First-principles data

formula	system	method	work function Φ [eV]
WVS4	neutral vacant vanadium site (Va_V) in a sheet, 36-atom supercell	PBEsol	5.87